PBEsol predicts that monoclinic TiPtPd2Si4 [Pm] (-3% uniaxial deformation along [010]) has a V/N of 14.8 Å^3/atom.

PET-OMAD-S (machine-learned potential) gives rhombohedral GePbCSn [R3m] a V/N of 22.1 Å^3/atom.

rev-vdW-DF2 predicts that orthorhombic W3TiS6Se2 [Imm2] has a V/N of 19.0 Å^3/atom.

PET-OMAD-S+D3(BJ) (machine-learned potential) predicts that InGa3SeS3 [P3m1] (+1.6% biaxial strain in the (0001) plane) has a V/N of 22.5 Å^3/atom.